Simulation summary

| Crystal | Symmetry | Case | Method | Remark | Result |
|---|---|---|---|---|---|
| Ir3Mn | Pm-3m, no. 221 | - | r2SCAN | - | density of states N(E) averaged over approximately EF ± 0.2 eV 1.069 states/eV per atom; mean Fermi velocity ⟨vF⟩ 3.422 10⁵ m/s; spin polarization near the Fermi level 63.40 %; largest atomic spin magnetic moment 3.304 μB |
| RuCu8 | I4/mmm | at 6 GPa | HISS | - | density of states N(E) averaged over approximately EF ± 0.2 eV 0.269 states/eV per atom |
| Al4Pt2GaSi | P-6m2 | - | HISS | - | density of states N(E) averaged over approximately EF ± 0.2 eV 0.232 states/eV per atom |
| IrPtLaP2 | I-4m2, no. 119 | - | vdW-DF2 | - | density of states N(E) averaged over approximately EF ± 0.2 eV 1.012 states/eV per atom |
| ZnNaRb2F6 | Fm-3m, no. 225 | - | MS-PBEl | doubtful: the average over energy may be far from the value at the Fermi level itself, and can even change the other way | density of states N(E) averaged over approximately EF ± 0.2 eV 0.863 states/eV per atom |
| Ir3Zr2Mg | P4/mmm, no. 123 | - | PBEsol | - | density of states N(E) averaged over approximately EF ± 0.2 eV 0.501 states/eV per atom; ħω_p (directional average) 4.917 eV; in-plane Drude plasma frequency 5.828 eV; ωp ∥ c 2.143 eV; ρ × λ (directional average) 12.06 10⁻¹⁶ Ω m²; basal-plane resistivity scaling figure of merit (ρ0λ) 8.634 10⁻¹⁶ Ω m² |
| Al6PdSc2 | P-3m1, no. 164 | on the lattice of Y2PdAl6 | HSE06 | - | density of states N(E) averaged over approximately EF ± 0.2 eV 0.409 states/eV per atom |
| LaSrO4 | Cm, no. 8 | +2.25% biaxial strain in the (100) plane, other dimensions held | SOGGA | doubtful: the average over energy may be far from the value at the Fermi level itself, and can even change the other way | density of states N(E) averaged over approximately EF ± 0.2 eV 1.107 states/eV per atom |
| Cu4Mo | R-3m, no. 166 | - | BEEF-vdW | - | density of states N(E) averaged over approximately EF ± 0.2 eV 0.529 states/eV per atom |
| W2TaSi6 | C222, no. 21 | - | HISS | - | density of states N(E) averaged over approximately EF ± 0.2 eV 0.190 states/eV per atom |
| CuSi | Immm, no. 71 | at 7.5 GPa | PBEsol | - | density of states N(E) averaged over approximately EF ± 0.2 eV 0.249 states/eV per atom |
| Hf2Ti2Ru | R-3m | - | SCAN+rVV10 | - | density of states N(E) averaged over approximately EF ± 0.2 eV 0.653 states/eV per atom |
| CuAlWNb | Pmm2, no. 25 | - | LDA | - | density of states N(E) averaged over approximately EF ± 0.2 eV 0.705 states/eV per atom; mean Fermi velocity ⟨vF⟩ 3.011 10⁵ m/s |
| Sn2CuBa | R-3m, no. 166 | - | r2SCAN+SOC | - | density of states N(E) averaged over approximately EF ± 0.2 eV 0.306 states/eV per atom; mean Fermi velocity ⟨vF⟩ 7.010 10⁵ m/s |
| Mg2BaGe2 | I4/mmm, no. 139 | - | WC | - | density of states N(E) averaged over approximately EF ± 0.2 eV 0.349 states/eV per atom |
| ScAu3Al2 | P4/mmm | - | HSE06 | - | density of states N(E) averaged over approximately EF ± 0.2 eV 0.277 states/eV per atom |
| Zn5SSe3Te | R3m, no. 160 | - | PBEsol | - | density of states N(E) averaged over approximately EF ± 0.2 eV 0.183 states/eV per atom |
| AlZn3Rh4 | I4/mmm, no. 139 | - | WC | - | density of states N(E) averaged over approximately EF ± 0.2 eV 0.416 states/eV per atom |
| BaSn2 | Imma | - | PBEsol | - | density of states N(E) averaged over approximately EF ± 0.2 eV 0.472 states/eV per atom |
| Al3CoTa2 | R-3m, no. 166 | +1% uniaxial strain along [11-20], other dimensions held | r2SCAN | - | density of states N(E) averaged over approximately EF ± 0.2 eV 0.756 states/eV per atom; strain energy Es 1.520 meV atom⁻¹; uniaxial normal stress (compression negative) 3.269 GPa |
| CuPt3 | P6_3/mmc, no. 194 | - | PBEsol | - | density of states N(E) averaged over approximately EF ± 0.2 eV 0.923 states/eV per atom |
| La2Ge2Se | R-3m, no. 166 | at 2 GPa | r2SCAN+SOC | - | density of states N(E) averaged over approximately EF ± 0.2 eV 0.339 states/eV per atom |
| Ti2ZrSe6 | R-3, no. 148 | - | rVV10 | - | density of states N(E) averaged over approximately EF ± 0.2 eV 0.260 states/eV per atom |
| AlNi2W | P4/mmm, no. 123 | - | LDA | - | density of states N(E) averaged over approximately EF ± 0.2 eV 0.851 states/eV per atom; mean Fermi velocity ⟨vF⟩ 3.693 10⁵ m/s |